α-quartz GeO2, +2.4% equibiaxial strain in (0001), other strain components zero | GGA-PBE | mean NN distance 1.769 Å | minimum first-shell coordination distance d_min of O 1.769 Å | longest O–neighbour distance in the first coordination sphere 1.772 Å
SrMnO3 (space group I4/mcm), on the lattice of CaMnO3 | GGA-PBE | mean NN distance 2.012 Å | average Sr-site bond length (8 nearest neighbors) 2.594 Å
InGe2SbS5, freestanding sheet | GGA-PBE | mean NN distance 2.665 Å | separation of the outermost nuclei along the surface normal 12.53 Å | unit-cell edge length a 3.873 Å | average In-site bond length (6 nearest neighbors) 2.710 Å
Tm4MgHgS8 (space group #216), at the lattice parameters of Tm4CdHgS8 | DFT-LDA | mean NN distance 2.542 Å | average Mg-site bond length (4 nearest neighbors) 2.469 Å
tetragonal PbO, +2.25% equibiaxial strain in (001), other strain components zero | rev-vdW-DF2 | mean NN distance 2.364 Å | minimum first-shell coordination distance d_min of Pb 2.364 Å | longest Pb–neighbour distance in the first coordination sphere 2.364 Å
trigonal Te, uniaxial strain ∥ [1-100]: +0.5% | PBE+D3(BJ) (remark: doubtful) | mean NN distance 2.913 Å | minimum first-shell coordination distance d_min of Te 2.912 Å | longest Te–neighbour distance in the first coordination sphere 2.914 Å
HfZrO4 (space group Pmmn), +6.75% shear strain between [100] and [001] | GGA-PBEsol | mean NN distance 2.057 Å | minimum first-shell coordination distance d_min of Hf 2.045 Å | longest Hf–neighbour distance in the first coordination sphere 2.067 Å
Tl3SbS3 (space group #160), +6.75% shear, axes [0001] and [1-100] | GGA-PBEsol | mean NN distance 2.677 Å | minimum first-shell coordination distance d_min of S 2.454 Å | longest S–neighbour distance in the first coordination sphere 2.458 Å
TiO2(B) (space group #12), -3% equibiaxial strain in (001), other strain components zero | GGA-PBEsol | mean NN distance 1.819 Å | minimum first-shell coordination distance d_min of Ti 1.753 Å | longest Ti–neighbour distance in the first coordination sphere 2.091 Å
InAl2N3 (space group #186), +1.12% shear, axes [1-100] and [0001] | GGA-PBEsol | mean NN distance 1.923 Å | minimum first-shell coordination distance d_min of N 1.870 Å | longest N–neighbour distance in the first coordination sphere 2.183 Å
SnSi9 (space group Imm2), on the lattice of GeSi9 | GGA-PBEsol | mean NN distance 2.335 Å | average Sn-site bond length (4 nearest neighbors) 2.519 Å
Zn2TiGeO6 (space group #146), at the lattice parameters of Zn2SnGeO6 | GGA-PBE | mean NN distance 1.950 Å | average Ti-site bond length (6 nearest neighbors) 2.017 Å